First-principles data

vdW-DF-C09 gives Y2ScGaN4 (Pmmm) (remark: doubtful: it includes the strain energy of another functional's geometry) a formation energy of -1.69 eV per atom.
MS2 gives MgN2V (P63/mmc) a formation energy of -1.06 eV per atom.
SevenNet-l3i5 (machine-learned potential) predicts that anti-CdI2-type OTi2 has a formation energy of -1.84 eV per atom.
rMS-RPBEl predicts that Au2TiF6 (P-31m) has a formation energy of -1.75 eV per atom.
PBEsol gives BaBrO6Rh (P312) (remark: doubtful: two programs disagree under PBEsol) a formation energy of -0.88 eV per atom.
LDA predicts that ScCr5 (C2/m) (remark: doubtful: it includes the strain energy of another functional's geometry) has a formation energy of 0.23 eV per atom.
HSE06 predicts that MgPdPtGe2 (I-4m2) has a formation energy of -0.49 eV per atom.
RPA@r2SCAN gives OsSeTe (P2/m) a formation energy of -0.12 eV per atom.